| compound | symmetry | system | theory | result |
|---|---|---|---|---|
| PtPd2Zn6 | C2/m | - | r²SCAN | average volume per atom 14.0 Å³/atom |
| CdY2GaO (cadmium yttrium gallium oxide) | P4/mmm | - | PBEsol | average volume per atom 19.8 Å³/atom |
| LaAuZn2Si (lanthanum gold zinc silicide) | Imm2 | - | PET-MAD-S 1.6 (machine-learned potential) | bulk modulus B0 89 GPa |
| KLiNb2S6 (potassium lithium niobium sulfide) | R3 | +3% (10-10) biaxial strain | PBEsol | calculated electronic band gap 1.05 eV |